With HISS + one-dimensional multiphonon theory with HSE06 coupling, we obtain for a substitutional W impurity at the Hf site neighboring a vacancy on the O sublattice in monoclinic hafnium(IV) oxide (O site in a shell of 3 Hf, mean radius 2.08 Å, charge states -1 and -2 with net moments of 3 μB and 2 μB respectively) (remark: the spin is unsure; the carrier changes its orbital on the way; from an extrapolated curve; other routes probably dominate; such values missed their lab check badly, and real capture can be far faster) a σn (direct multiphonon, 300 K, q = -1) of 1.5e-18 cm². With HISS + one-dimensional multiphonon theory with HSE06 coupling, we obtain for a substitutional C impurity at the Al site in alpha-aluminum(III) oxide [R-3c, No. 167] (μ_tot(q = +1) = 0 μB, μ_tot(q = 0) = 1 μB) (remark: such values missed their lab check badly, and real capture can be far faster) a direct MPE hole capture cross section at 300 K (initial charge 0) of 2.6e-22 cm². Calculations on N on C's site next to O on C's site in 4H-SiC [P63mc] (on the hexagonal site of C and the hexagonal site of C, net spin 1 μB at charge +2 and 0 μB at charge +1, in a metastable form at charge +1) with DD-r²SCAN + one-dimensional multiphonon theory with HSE06 coupling (remark: the pair isn't bound at some charges; such values missed their lab check badly, and real capture can be far faster) yield a direct MPE hole capture cross section at 300 K (initial charge +1) of 1.5e-19 cm². With HSE06 + one-dimensional multiphonon theory, we obtain for a substitutional Ge impurity at the Si site neighboring a substitutional Hf impurity at the Si site in beta-trisilicon tetranitride (overall spin moment 1 μB when the defect charge is -1, 0 μB when it is -2, metastable arrangement when it is -1) (remark: it has rearranged away from the named sites; one charge is never the lowest (negative U); one vibration describes it poorly; other routes probably dominate; depends on where the coupling is taken; such values missed their lab check badly, and real capture can be far faster) a direct MPE hole capture cross section at 300 K (initial charge -2) of 7.4e-20 cm², a direct MPE hole capture cross section at 150 K (initial charge -2) of 1e-19 cm², a direct MPE hole capture cross section at 450 K (initial charge -2) of 8.3e-20 cm², a nonradiative hole capture coefficient at 300 K, direct multiphonon emission, for a centre initially in charge state -2 of 8.5e-13 cm³/s and an activation energy of the hole capture cross section near 300 K for charge state -2 of 0.00 eV.